{"compound": "the aqueous oxidation of the Si-Ge bond of SiH(GeH3)(OH)-GeH3 (a cluster model of SiGe) by H2O2 with HCl", "system": "3 further explicit waters, etchant at 1 mol/L, its parts already together, multistep oxidation", "method": "ωB97M-V/SMD//B3LYP-D4", "remark": "this method missed its lab check; the change with temperature is unreliable; ωB97M-V's barriers for Ge and SiGe are far above those from measured etch rates", "effective activation Gibbs energy at 80 °C (maximum rise above the lowest preceding minimum, reactants included) [kJ/mol]": 103.9, "common logarithm of the transition-state theory (TST) rate per bond per second with 1 molar pre-associated etchant at 80 °C": -2.5}